Simulation summary

crystal & space group & case & measured & method & remark & result \\
\hline
NiO & - & sheet, +1.6% uniaxial strain in its plane, at right angles to a shortest lattice vector & - & GGA-PBE & - & E_vac − EF 4.9 eV \\
tripotassium arsenide & Fm-3m & (110)-plane biaxial strain: +1% & - & DFT-LDA & - & strain energy 0.754 meV atom⁻¹; avg. in-plane stress (+ = tension) 0.407 GPa \\
ZrSnS2Se2 & Cm & (100)-plane biaxial strain: +2.4% & - & r²SCAN+D3(BJ) & - & distance from selenium to the furthest atom in its first coordination sphere 2.811 Å; strain perpendicular to the (100) plane -1.946 % \\
Ba3In2O3S3 & Imm2 & - & - & PBE+D3 & - & hole effective mass mh* harmonically averaged over directions 4.787 m0 \\
indium(II) sulfide & - & sheet, uniaxially strained in-plane by -1.6%, normal to a shortest lattice vector & - & PBEsol+D3(BJ) & - & electron affinity 4.5 eV \\
Zr3Nb3C4 & P3m1 & - & - & GGA-PBEsol & - & cell volume per atom 14 Å³/atom \\
MgTa2O6 & P42/mnm & at 8 GPa & - & GGA-PBEsol & - & electron effective mass m* 1.25 m0 \\
PdPtSbSn & P3m1 & - & - & PET-OMAD-S (machine-learned potential) & - & bulk modulus B 120 GPa \\
In3Ga2Al2As7 & R3m & -0.5% biaxial strain in the (0001) plane & - & GGA-PBEsol & - & lattice parameter a 4.116 Å; c 71.23 Å; crystal density 5.063 g/cm³; mean nearest-neighbor separation 2.494 Å; shortest Ga–neighbor distance in the first coordination shell 2.445 Å; distance from gallium to the furthest atom in its first coordination sphere 2.500 Å \\
NaNbOH3 & P-1 & - & - & HSE06 hybrid DFT & - & calculated band gap 0.0 eV \\
ordered ZnCl1.5Br0.5 & P3m1 & - & - & DFT-LDA & - & hole effective mass mh* harmonically averaged over directions 0.742 m0; Hill shear modulus 17.62 GPa; E_Hill 45.32 GPa; elastic tensor component C11 90.60 GPa; elastic tensor component C12 33.68 GPa \\
BiIn2GaS6 & R3 & - & - & GGA-PBE & - & crystal density 5.029 g/cm³; mean nearest-neighbor separation 2.548 Å; lattice parameter a 6.668 Å; c 18.03 Å; first-shell ⟨d⟩ at the S site 2.640 Å \\
chromium monoantimonide & F-43m & 10 GPa & - & GGA-PBE & - & net magnetization 1.5 μB/atom \\
Janus SnSSe & P3m1 & - & - & rSCAN & doubtful: it includes the strain energy of another functional's geometry & formation energy per atom -0.4 eV atom⁻¹ \\
Sn2GeGa & Cm & - & - & PET-MAD-S 1.6 (machine-learned potential) & - & lowest zone-center optical phonon frequency (negative if imaginary) 46.59 cm-1 \\
CSi7 & R3 & - & - & MACE-MPA-0 (machine-learned potential) & - & cell volume per atom 16 Å³/atom \\
MoSnS3Se & P3m1 & - & - & DFT-LDA & - & density of electronic states g(E) within roughly 0.4 eV on either side of the Fermi level 0.191 states/eV per atom \\
Pd3Ge & Pm-3m & - & - & PET-OMat-S (machine-learned potential) & - & cell volume per atom 15 Å³/atom \\
ordered Ta0.5Nb0.5WSi4 & Cmmm & Cmmm ordering, 50% unlike pairs & - & LAK & - & density of electronic states g(E) within roughly 0.4 eV on either side of the Fermi level 0.217 states/eV per atom \\
FeB-type titanium monosilicide & - & uniaxial strain ε = +2% along [010] & - & PET-OMat-S (machine-learned potential) & - & strain energy 3.742 meV atom⁻¹; uniaxial stress (tension positive) 3.893 GPa \\
2H-WTe2 & P63/mmc & - & WTe2 (Pmn21): Young's modulus = 149.1 GPa (monolayer) & rev-vdW-DF2 & - & Hill shear modulus 33.39 GPa; E_Hill 78.57 GPa; elastic tensor component C11 134.1 GPa; elastic tensor component C12 25.51 GPa; elastic tensor component C13 11.72 GPa \\
CoTi2P2Cl2 & Cm & - & - & r2SCAN meta-GGA & - & calculated band gap 0.0 eV \\
PtGeSTe & R3m & - & - & r2SCAN meta-GGA & - & calculated band gap 0.0 eV \\
ZrVN2 & P4/mmm & +2.25% uniaxial strain along [110], other dimensions held & - & GGA-PBEsol & - & mean nearest-neighbor separation 2.180 Å; shortest V–neighbor distance in the first coordination shell 2.180 Å; distance from vanadium to the furthest atom in its first coordination sphere 2.229 Å \\